[r2SCAN meta-GGA] sulfur substituting for aluminum at the Σ3 (112)[1-10] symmetric tilt grain boundary in L1_2 Al3Sc, substitutional at the most open Al site, one solute per 1.64 nm² (remark: not checked against measurements): solute segregation energy, referenced to a substitutional site in bulk Al3Sc (negative values favour segregation) = -0.70 eV